First-principles data

Formula & Space group & System & Theory & Calculated smallest direct gap [eV] \\
\hline
cubic YGaBr6 & Fm-3m & - & revPBE0 & 2.660 \\
triclinic C2H4FNS & P-1 & at 1 GPa & CAM-B3LYP & 7.313 \\
tetragonal ZnHg4S2Se3 & I-4m2 & - & HSE06 & 0.278 \\
monoclinic C2H4As4 & Cc & - & TPSSh & 2.281 \\